hafnium oxide [Pbcn, #60], +1.5% uniaxial strain along [001], other dimensions held / DFT-PBEsol (remark: doubtful) / hole mass (harmonic mean over directions) 3.283 m_e
CoNi2Se4 [C2/m], +0.5% biaxial strain in the (010) plane / DFT-PBEsol / density of states within about 0.2 eV of the Fermi level 0.637 states/eV per atom / energy relative to the unstrained cell 0.367 meV/atom / mean in-plane stress, positive in tension 0.820 GPa